DFT results

r²SCAN+rVV10 run on Rb12NpO7 (R-3), 237Np Mössbauer spectrum finished: Np IS vs. NpAl2 = -59 mm/s
r2SCAN run on Mg2Ag5Ga2 (C2/c, no. 15) finished: partial DOS of Ag 4d states at EF per eV and Ag atom = 0.041, partial DOS of Ga 4s states at EF per eV and Ga atom = 0.069, partial DOS of Ga 4p states at EF per eV and Ga atom = 0.47
r2SCAN run on HoAgSn (P63mc, no. 186) finished: elastic stiffness C11 = 149 GPa, elastic stiffness C12 = 72.9 GPa, elastic stiffness C13 = 41.0 GPa, elastic stiffness C33 = 123 GPa, elastic stiffness C44 = 53.5 GPa
r2SCAN run on La2ZrRh4Ge3 (P-4m2, no. 115) finished: reflectivity at 450 nm = 43 %, reflectivity at 550 nm = 48 %, reflectivity at 633 nm = 47 %, reflectivity at 650 nm = 46 %
r²SCAN+rVV10 run on In2SnGeTe4 (P2/m) (remark: metallic, and in good metals electrons carry most of the heat) finished: bulk-to-shear modulus ratio = 2.47, longitudinal sound velocity vL = 3.40 km/s, shear wave velocity = 1.75 km/s, average sound speed v_avg = 1.95 km/s, Debye temperature θD = 189 K, theoretical minimum κL = 0.40 W/m-K
r2SCAN run on Sc2CSb (P63/mmc, no. 194) finished: imaginary dielectric function ε2 (interband only) at 0.5 eV = 26, imaginary dielectric function ε2 (interband only) at 0.75 eV = 27, imaginary dielectric function ε2 (interband only) at 1 eV = 35, imaginary dielectric function ε2 (interband only) at 1.25 eV = 20, imaginary dielectric function ε2 (interband only) at 1.5 eV = 15, imaginary dielectric function ε2 (interband only) at 2 eV = 13
HSE06 run on Zn3Mn6O16 (P21, no. 4) finished: theoretical minimum vertical gap between the valence and conduction bands = 1.48 eV
r²SCAN+rVV10 shifted to the HSE06 gap run on FrCuPuS3 (Cmcm) finished: RI at 589 nm (along a) = 3.30, refractive index at 589 nm for light polarized along b = 2.39, nc(589 nm) = 4.35
r2SCAN run on Mn4Se2S3 (C2/m, no. 12) finished: d ln M/d ln V = 0.23, incompressibility K = 59.4 GPa
r2SCAN run on CaLa2Ag9 (R-3m, no. 166) finished: hyperbolic spectral bandwidth Δ(ħω) = 0.00 eV, average interband ε₂ between 800 and 2500 nm = 51
r2SCAN run on Y2Pt2Al (Immm) finished: DOS at the Fermi level = 0.59 per eV per atom
r2SCAN run on Rh2CuBi (Fm-3m, no. 225) finished: heat of formation = 0.01 eV atom⁻¹
r2SCAN run on TiNbWAl (P4mm, no. 99) finished: B0 = 170 GPa
r²SCAN+rVV10 run on BeGa2I4 (Cm, no. 8) finished: EFG Vzz (Be) = -0.17 ×10²¹ V/m², asymmetry parameter of the electric field gradient at Be = 0.74, abs(CQ) for Be = 0.218 MHz, frequency of the uppermost Be NQR line = 0.118 MHz, EFG Vzz (Ga) = 2.38 ×10²¹ V/m², asymmetry parameter of the electric field gradient at Ga = 0.79
r2SCAN run on CaPt2Si4 (Pnma, no. 62) finished: Pt–Si nearest-neighbor distance = 2.44 angstrom, Ca–Si nearest-neighbor distance = 2.90 angstrom
r2SCAN run on TlNiPuS3 (Cmcm, no. 63) finished: partial DOS of Tl 6s states at EF per eV and Tl atom = 0.003, partial DOS of Tl 6p states at EF per eV and Tl atom = 0.024, partial DOS of Ni 3d states at EF per eV and Ni atom = 0.55, partial DOS of Pu 6d states at EF per eV and Pu atom = 0.057, partial DOS of Pu 5f states at EF per eV and Pu atom = 0.71, partial DOS of S 3p states at EF per eV and S atom = 0.081
r2SCAN run on YbPdZn (Pnma) finished: Pd–Zn nearest-neighbor distance = 2.60 angstrom, Yb–Pd nearest-neighbor distance = 2.96 angstrom
r²SCAN+rVV10 run on chalcostibite CuSbS2 finished: average net Bader charge per Cu atom = 0.56 e, average net Bader charge per Sb atom = 1.15 e, average net Bader charge per S atom = -0.86 e
r2SCAN run on Co (P6/mmm, no. 191) finished: CIELAB lightness = 86, a* coordinate in CIELAB color space = 1, CIELAB b* = 2, C* = 2
r²SCAN+rVV10 run on K2BaUSe4 (P2/m) finished: U–Se nearest-neighbor distance = 2.80 angstrom, Ba–Se nearest-neighbor distance = 3.20 angstrom, K–Se nearest-neighbor distance = 3.23 angstrom
r²SCAN+rVV10 run on CrSnSe3 (R-3, no. 148), tin-119 Mössbauer spectra finished: isomer shift at Sn nuclei (CaSnO3 or SnO2 standard) = 1.91 mm/s, Sn quadrupole splitting = 0.86 mm/s, EFG Vzz (Sn) = -10.4 ×10²¹ V/m², asymmetry parameter of the electric field gradient at Sn = 0.00
r²SCAN+rVV10 run on Ag2BeSnSe4 (I-42m) finished: B0 = 59 GPa
r2SCAN run on Zr12AuIn3 (P4/mmm, no. 123) finished: imaginary dielectric function ε2 (interband only) at 0.5 eV = 68, imaginary dielectric function ε2 (interband only) at 0.75 eV = 70, imaginary dielectric function ε2 (interband only) at 1 eV = 53, imaginary dielectric function ε2 (interband only) at 1.25 eV = 41, imaginary dielectric function ε2 (interband only) at 1.5 eV = 31, imaginary dielectric function ε2 (interband only) at 2 eV = 20
r²SCAN+rVV10 shifted to the HSE06 gap run on CsYMgSe3 (P21/m) finished: 589 nm refractive index for polarization 31° off the c-axis = 2.18, refractive index n at 52° from [100] (λ = 589 nm) = 2.28, refractive index at 589 nm for light polarized along b = 2.28
r²SCAN+rVV10 run on S (Fddd, no. 70) finished: density of states effective mass for electrons = 1.6 m0, electron effective density of states (Nc) at 300 K = 5.2e+19 per cm³, spacing of the two lowest CBs = 0.25 eV, hole mass = 1.0 m0, DOS effective mass m*_DOS (holes) = 1.0 m0, valence band effective density of states Nv at 300 K = 2.6e+19 per cm³
r2SCAN run on ScMn5Ga7 (Imm2, no. 44) finished: average net Bader charge per Sc atom = 1.54 e, average net Bader charge per Mn atom = 0.15 e, average net Bader charge per Ga atom = -0.33 e
r²SCAN+rVV10 run on PH4Br (P4/nmm) finished: volume per atom = 12.7 Å^3/atom
r2SCAN run on Zr3Mn2Ag (P4/mmm, no. 123) finished: d ln M/d ln V = 0.94, incompressibility K = 89.0 GPa
r2SCAN run on Gd3Sc5O12 (Ia-3d, no. 230) finished: ΔE_hull = 91 meV/atom, cohesive energy (E_coh) = 7.04 eV atom⁻¹, D_calc = 5.54 g/cm^3
r2SCAN run on Ni3Ge4 (C2/m, no. 12) finished: (ρλ)_max (worst transport axis) = 23.2 ×10⁻¹⁶ Ω m²
r²SCAN+U run on Ca2MnO3 (Immm, no. 71) finished: Mn–O nearest-neighbor distance = 2.27 angstrom, Ca–O nearest-neighbor distance = 2.32 angstrom
r²SCAN+rVV10 run on Zr2SiAsSe2 (P-4m2, no. 115) finished: wavelength of the reflectance dip = 600 nm, dip reflectance = 41 %